DFT results

| crystal | symmetry | case | functional | strain-induced change in total energy [meV atom⁻¹] | mean in-plane stress σ∥ (positive = tensile) [GPa] |
|---|---|---|---|---|---|
| orthorhombic Sr3SiO | #62 | (001) biaxial strain, ε = -2.4% | MACE-MPA-0 (machine-learned potential) | 9.336 | -2.522 |